At the DLPNO-CCSD(T)/CBS//B3LYP-D4 plus ωB97M-V/SMD solvation with no outer waters and a literature proton hydration energy level, the solution-phase equilibrium [TeO(HO2)(OH)4]⁻ ⇄ [TeO2(HO2)(OH)3]²⁻ + H⁺ (solvent: water) (ligand, in any protonation state: peroxide) (remark: the same calculation in ωB97M-V/SMD missed its lab check; the method's mean absolute error on like measurements is 4.4 log units) shows a pKa value at 25 °C of 12.4.

At the r2SCAN+rVV10 level, the ligand transfer F* + SiCl2(CH3)2 → Cl* + SiFCl(CH3)2, which hands Cl to a top Al atom (originally bonded to 3 O and 3 F) on fluorinated α-phase Al2O3(0001) with 15.3 F per square nanometre (simulation cell with a 1.37 nm² cross-section parallel to the surface) (remark: a surface atom is also pulled from its site; the product has a lower form) shows a ΔE_ZPE for the reaction, from isolated reactants to isolated products of 0.00 eV.

According to PBE0-D3(BJ)/SMD//B3LYP-D4, the aqueous cleavage of the Mo-O bond of MoO2(OH)-OMoO2OH (a cluster model of MoO3) by water (3 further explicit waters, in pure water, hydrolysis) (remark: this method missed its lab check; includes the metal's uptake of water; the metal may hold too few waters; forms with a further bridge, which can be much lower, were left out) has a ΔG of the reactant complex vs. separated reactants (25 °C) of -15.2 kJ/mol and a Gibbs free energy of the product complex relative to the separated reactants at 25 °C of 6.1 kJ/mol.

At the HSE06 on r2SCAN geometries level, an O atom (bonded to 1 In and 2 Ga; 3.87 Å from the defect) at an O vacancy holding one H (charge +1; as H on metal; the missing O was bonded to 1 In and 2 Ga; nearest metals Ga at 1.8 Å, Ga at 2.0 Å, In at 2.5 Å, In at 3.2 Å and Zn at 3.2 Å) in amorphous InGaZnO4 (cooled at 270 K/ps) (remark: such values missed their lab check; a learned potential made the glass; includes a lasting rearrangement of the glass) shows a ¹⁷O quadrupole coupling C_Q (eQV_zz/h) of 6.63 MHz.

At the r²SCAN level, ZrB2 (space group P6/mmm) (AlB2-type structure, in shear on (11-22) along [11-2-3], other stresses relaxed) (remark: not checked against measurements; approximate; only a few wavevectors were tested) shows an ideal strength (true stress, limited by elastic instability) of 30.5 GPa and a critical engineering shear strain γ_c for the first lattice instability of 18.0 %.

According to harmonic transition-state theory on rev-vdW-DF2, MoO(NH)Cl3* dissociation to MoONCl3* and H* on the Mo/N termination of β-Mo2N(001) (remark: this method missed its lab check on barriers; a much lower path may exist) has a 200 °C forward rate constant, log10(k/s⁻¹) of -3.7, a 300 °C forward rate constant, log10(k/s⁻¹) of -0.5, a 400 °C forward rate constant, log10(k/s⁻¹) of 1.7 and a lg(k_rev/s⁻¹) at 300 °C, site-normalised, unit coverages of 3.0.

According to HSE06 on r2SCAN+rVV10 geometries, a free-standing (001) film of 6 cation layers cut from non-polar orthorhombic (Pbcn) Hf0.5Zr0.5O2 (indexed on a 5.0 × 5.7 × 5.2 Å cell, Hf and Zr in alternate planes, with 2 H2O taken up on each face per 28 Å² cell) (remark: not checked against measurements; sensitive to the arrangement of H; the k-mesh can miss a band edge) has a mean electron affinity χ of the two faces, referenced to the bulk conduction band minimum of 1.60 eV.

At the r2SCAN+rVV10 level, the anatase polymorph of TiO2 with 1 O-site vacancy and substitution of 2 Ti by Bi per 16 formula units (lowest in energy of the arrangements tried, relaxed to σ_ij = 0, P-1 space group) (remark: not checked against measurements; the anatase cell is partly reconstructed) shows a proportion of the valence band edge derived from oxygen states of 0.71, a proportion of the valence band edge derived from bismuth states of 0.22, a proportion of the valence band edge derived from titanium states of 0.07 and a proportion of the conduction band edge derived from titanium states of 0.96.